## LaRh₂Ge₂ in I4/mmm
DFT (LDA) results
average DOS within approximately ±0.2 eV of the Fermi level: 0.527 states/eV per atom

## Bi₂GaInS₆ in P6̄m2, +3% uniaxial strain along [0001]
HSE06@PBE results
calculated E_g^dir: 1.656 eV

## Chevrel phase Mo₆CaS₈, +0.8% uniaxial strain along [0001]
DFT-PBEsol results
average lateral strain: -0.301 %

## TaVSe₅ in I4mm, at 2 GPa
DFT-PBEsol results
average DOS within approximately ±0.2 eV of the Fermi level: 0.636 states/eV per atom

## Fe₆PtGe in P4/mmm
SevenNet-l3i5 (machine-learned potential) results
remark: doubtful: it relaxed to a cell whose proportions differ from the given one's by over 8%
lowest optical phonon frequency at Γ (imaginary shown as negative): -37.18 cm^-1

## ScTeCl, two-dimensional structure, +1.2% uniaxial strain in its plane, at right angles to a shortest lattice vector
DFT-r2SCAN results
energy relative to the unstrained structure: 0.126 meV per atom
σ_2D (uniaxial, tensile positive): 0.071 N/m

## WMoSe2Te2, sheet
DFT-PBE results
calculated VBM–CBM gap: 0.00 eV

## ScGa₂AlO₆ in R3, +2.4% uniaxial strain along [0001]
DFT-PBEsol results
direction-averaged hole mass m_h (harmonic mean): 2.090 mₑ
energy relative to the unstrained structure: 4.383 meV per atom
uniaxial stress (tension positive): 6.235 GPa